DFT results

| crystal | symmetry | system | functional | remark | result |
|---|---|---|---|---|---|
| Pr3Si2O8Cl | C2/c | at 600 K | DFT (r2SCAN) | - | lattice thermal conductivity within one 100 nm grain (a) 1.0 W/(m K); lattice thermal conductivity within one 100 nm grain (b) 0.99 W/(m K); lattice thermal conductivity within one 100 nm grain (c) 1.3 W/(m K) |
| Rh4Zn2GaGe | P4/mmm, No. 123 | 2p core orbital of zinc, reference: zinc, in space group 194 | DFT (r2SCAN) | - | binding energy from the Fermi level 1021.56 eV; binding energy shift -0.24 eV; initial state part of the shift -0.54 eV; screening part of the shift 0.30 eV |
| Mg2Si2AsP3 | C2, No. 5 | - | DFT (r2SCAN) | signs depend on the cell's orientation | ions' part of the Pockels coefficient (r32) -0.19 pm/V; ions' part of the Pockels coefficient (r43) -0.31 pm/V; ions' part of the Pockels coefficient (r61) 0.29 pm/V; ions' part of the Pockels coefficient (r12) 0.32 pm/V; ions' part of the Pockels coefficient (r41) -0.18 pm/V; ions' part of the Pockels coefficient (r52) -0.12 pm/V |
| CaC6 | R-3m, No. 166 | - | DFT (r2SCAN) | - | phonon energy below which half of the resistivity at 77 K lies 12 meV |
| Ba2AgSbO6 | I4/m, No. 87 | - | r2SCAN + SOC | The undoped crystal's own electrons and holes change the coefficient by 10 μV/K or more up to 10¹⁸ per cm³ at 600 K and up to 10²⁰ at 900 K, and the second set's often at heavier doping and lower temperature too. Those values, of which some even have their sign reversed, hang on the gap, and on giving electrons and holes the same relaxation time. r2SCAN usually makes a gap too narrow. HSE06 gives these bands a gap of 1.86 eV | undoped conductivity over relaxation time (600 K) 0.0024 ×10¹⁸ per Ω m s; undoped conductivity over relaxation time (900 K) 0.086 ×10¹⁸ per Ω m s |
| CsZr2(PO4)3 | R-3c | at 300 K | DFT (r2SCAN) | - | lattice thermal conductivity (a) 1.9 W/(m K); lattice thermal conductivity (b) 1.9 W/(m K); lattice thermal conductivity (c) 2.2 W/(m K) |
| shandite Co3In2S2 | - | - | DFT (r2SCAN) | - | rms displacement along one axis at 298 K (Co) 0.076 Å; rms displacement along one axis at 298 K (In) 0.105 Å; rms displacement along one axis at 298 K (S) 0.078 Å |
| ZnInGaS4 | I-4 | - | DFT (r2SCAN) | - | rms displacement along one axis at 0 K (Zn) 0.049 Å; rms displacement along one axis at 0 K (In) 0.041 Å; rms displacement along one axis at 0 K (Ga) 0.044 Å; rms displacement along one axis at 0 K (S) 0.052 Å |